DFT results

trigonal PtSeTe (space group P3m1, trigonal), two-dimensional (2D) nanosheet, 1L nanosheet
functional: PBE+D3(BJ)
mean nearest-neighbor separation: 2.596 Å
separation of the outermost nuclei along the surface normal: 2.732 Å
lattice parameter a: 3.844 Å